* rutile O2Sn (P42/mnm, #136), sheared by +1.5% between the [110] and [001] axes: HSE06 mean NN distance 2.057 Å, min. Sn–1NN distance 2.053 Å, d_max from Sn to its first coordination shell 2.071 Å
* triclinic MnC18N5H16O4 (P-1, #2), +4.5% axial strain along [001] at fixed cross-section: r2SCAN computed bandgap 1.29 eV
* trigonal Br2GeLa2 (P-3m1, #164): rev-vdW-DF2 (remark: doubtful) hole effective mass m_h* harmonically averaged over directions 0.890 m_0
* monoclinic Hg5S4SeTeZn (Pm, #6): PET-MAD-S 1.6 (machine-learned potential) heat of formation -0.31 eV per atom
* monoclinic GeNiSiZr2 (C2/m, #12), (001) plane strained biaxially by +1.2%: HISS D(E) averaged from about 0.2 eV below to about 0.2 eV above E_F 0.390 states/eV per atom
* V2Se3Te (R3m): r2SCAN+rVV10 net magnetization 0.33 Bohr magnetons per atom
* orthorhombic AlAsGaN (Pmm2, #25), Pmm2 ordering, 22% unlike pairs: LDA D(E) averaged from about 0.4 eV below to about 0.4 eV above E_F 0.153 states/eV per atom
* orthorhombic AlCo3Mo2 (Cmmm, #65): r2SCAN volumetric mass density 8.906 g/cm³, mean NN distance 2.426 Å, a-axis length 4.198 Å, lattice parameter b 13.01 Å, lattice parameter c 2.702 Å, average distance from the Mo site to its 8 nearest neighbors 2.603 Å
* rhombohedral Ag2HfO6W (R3, #146): HSE06 heat of formation -1.98 eV per atom
* Mg6Si2NF (Fm-3m), +0.8% biaxial strain in the (111) plane: r2SCAN strain energy E_s 0.964 meV atom⁻¹, average in-plane stress (tensile positive) 1.222 GPa
* tetragonal Fe7InN2 (P4/mmm, #123): SOGGA heat of formation -0.16 eV per atom
* triclinic CuMnO2 (P-1, #2), +1% axial strain along [100] at fixed cross-section: PBEsol net magnetization 0.00 Bohr magnetons per atom
* hexagonal AuIn2Ni3 (P6/mmm, #191): LDA (remark: without LO-TO splitting) highest Γ-point phonon frequency 257 cm⁻¹
* cubic CoFe2Si (Fm-3m, #225): OFR2 D(E) averaged from about 0.2 eV below to about 0.2 eV above E_F 1.151 states/eV per atom, average v_F 2.362 10⁵ m/s, degree of spin polarisation around E_F -47.66 %, largest atomic spin magnetic moment 1.807 μB
* MgV2Se4 (Fd-3m): r2SCAN heat of formation -1.06 eV per atom
* triclinic C12H12N2Te2 (P-1, #2), at 2 gigapascals: r2SCAN+rVV10 hole effective mass m_h* harmonically averaged over directions 0.909 m_0
* orthorhombic BaBi2MgZn (Cmc21, #36): r2SCAN volumetric mass density 6.880 g/cm³, mean NN distance 2.978 Å, a-axis length 4.556 Å, lattice parameter b 18.98 Å, lattice parameter c 7.199 Å, average distance from the Mg site to its 7 nearest neighbors 3.197 Å
* monoclinic NiPtRuSi3 (Pm, #6): PBEsol a-axis length 4.992 Å, lattice parameter b 3.073 Å, lattice parameter c 10.08 Å, volumetric mass density 9.435 g/cm³, mean NN distance 2.363 Å, β angle of the conventional unit cell 90.03 degrees
* tetragonal Al6IrLa (P4/mmm, #123): PBEsol cell volume per atom 19.2 A^3/atom
* pyrochlore Bi2O7Sn2, -2% strain applied along the [110] axis: PBEsol strong-absorption onset (α = 10 μm⁻¹) 3.491 eV, optical reflectivity at a wavelength of 589 nm 20.35 %, index of refraction n for 589 nm light 2.643, extinction coefficient k at 589 nm 0.000, index of refraction n for 193 nm light 1.765, extinction coefficient k at 193 nm 1.897
* trigonal As2CdLaLi (P3m1, #156): PET-OMAD-S (machine-learned potential) C44 33.63 GPa, Voigt-Reuss-Hill Poisson ratio ν_VRH 0.273, speed of sound (longitudinal, polycrystalline) 4.205 km s⁻¹, aggregate shear-wave velocity V_S 2.350 km s⁻¹, θ_D from elastic constants 272.9 K
* orthorhombic CaMgO2 (Pmmn, #59): MS0 hole effective mass m_h* harmonically averaged over directions 0.959 m_0
* MnFeIr2Co2Pb2 (P-4m2): PBEsol+DMFT largest paramagnetic-state d-shell local moment at long times 3.897 μB, maximum equal-time d-shell moment 4.002 μB
* triclinic Ag2AsCuO4 (P1, #1): MACE-MPA-0 (machine-learned potential) cell volume per atom 14.4 A^3/atom